When GaInNAs [R3m, no. 160] ((11-20) biaxial strain, ε<sub>∥</sub> = +2%, ε<sub>⊥</sub> = 0) is calculated with LDA, the DOS within ~0.2 eV of E<sub>F</sub> is 0.306 states/eV per atom, the E<sub>strain</sub> is 8.579 meV atom⁻¹ and the mean in-plane stress σ<sub>∥</sub> (positive = tensile) is 3.644 GPa.